formula & system & method & remark & change in the mean binding-energy difference O 1s less In 3d (relative to crystalline In2O3) [eV] & change in the mean binding-energy difference O 1s less Ga 2p (relative to crystalline β-Ga2O3) [eV] & change in the mean binding-energy difference O 1s less Zn 2p (relative to crystalline ZnO) [eV] \\
\hline
non-crystalline In–Ga–Zn oxide with [In]:[Ga]:[Zn] = 1:3:2 & quenched, defect-free, sample ID 1 & r²SCAN ΔSCF & such values missed their lab check; a learned potential made the glass & 0.17 & -0.27 & -0.22 \\
non-crystalline In–Ga–Zn oxide with [In]:[Ga]:[Zn] = 2:1:2 & quenched, defect-free, sample ID 2 & r²SCAN ΔSCF & such values missed their lab check; a learned potential made the glass & 0.01 & -0.35 & -0.42 \\